First-principles data

We ran DFT-PBEsol on the rhodium (111) surface with a quarter of its top-layer atoms replaced by platinum (remark: the added element's arrangement is assumed) and found that its d-band center of surface-layer Pt relative to the Fermi level is -2.65 eV and its d-band center of surface-layer Rh relative to the Fermi level is -1.85 eV.